We ran r2SCAN+rVV10 on an F atom (bonded to B; one of 2 alike) of intact adsorbed BF3 on amorphous InGaZnO4 with 6.9 OH per nm² (coverage 0.86 per nm²) (remark: one small patch, and a learned potential made the glass; the surface is metastable, as it has a lower form; partly dissociated, with a bond stretched by over 18%; a bond of the surface opens) and found that its d_F-B is 1.37 Å and its height h above the top non-H atom of the adsorbate-free slab is 1.5 Å.